Simulation summary

Q: What does r2SCAN give for the (100) cubic Laves phase GdAl2 surface?
A: The specific surface energy is 1.4 J m⁻².